Computed values

Compound & Space group & Functional & Excess of the least direct gap over the band gap by DD-r2SCANH [eV] \\
\hline
YPaO$_{4}$ & No. 141 & DD-r2SCANH with spin-orbit coupling & 0.20 \\
YHS & No. 194 & DD-r2SCANH with spin-orbit coupling & 0.00 \\
Tl$_{2}$PdCl$_{6}$ & No. 225 & DD-r2SCANH with spin-orbit coupling & 0.00 \\
antifluorite K2O & Fm-3m & DD-r2SCANH & 0.49 \\
CuGaI$_{4}$ & No. 82 & DD-r2SCANH with spin-orbit coupling & 0.17 \\
KPSe₂S & Immm & DD-r2SCANH with spin-orbit coupling & 0.04 \\
Bi$_{2}$S$_{3}$ (bismuth sulfide) & No. 62 & DD-r2SCANH with spin-orbit coupling & 0.22 \\
antiferrodistortive strontium titanate & - & DD-r2SCANH with spin-orbit coupling & 0.00 \\
Ag$_{7}$ZrF$_{15}$ & No. 8 & DD-r2SCANH with spin-orbit coupling & 0.03 \\
KBrF$_{2}$ & No. 123 & DD-r2SCANH with spin-orbit coupling & 0.06 \\
calcite-type magnesium carbonate & - & DD-r2SCANH & 0.49 \\
Cs$_{4}$RbAu$_{5}$ & No. 83 & DD-r2SCANH with spin-orbit coupling & 0.33 \\
Te$_{6}$ICl$_{2}$ & No. 12 & DD-r2SCANH with spin-orbit coupling & 0.10 \\
LuCu5S4 & P2/m & DD-r2SCANH with spin-orbit coupling & 0.12 \\
CsAlF$_{4}$ (cesium tetrafluoroaluminate) & No. 189 & DD-r2SCANH with spin-orbit coupling & 0.00 \\
ScI$_{3}$ (scandium iodide) & No. 148 & DD-r2SCANH with spin-orbit coupling & 0.32 \\